First-principles data

At the rMS-RPBEl level, P_{S} (site 3 of 3) in monoclinic Ba6PtS5 [C2/m] (on 1 of 15 sublattice sites) shows a total magnetization of the cell of 0.999 Bohr magnetons.